At the vdW-DF2 level, Zn8Hg2S2Te5Se3 (C2) (remark: doubtful: it includes the strain energy of another functional's geometry) shows an excess enthalpy over a mechanical mixture of I-4m2 HgZn4SSe4 and I-4m2 HgZn4STe4 of 9.976 meV/atom.

According to HSE06, Zn8Hg2S2Te7Se (C2) (remark: doubtful: it includes the strain energy of another functional's geometry) has an excess enthalpy over a mechanical mixture of I-4m2 HgZn4SSe4 and I-4m2 HgZn4STe4 of 8.333 meV/atom.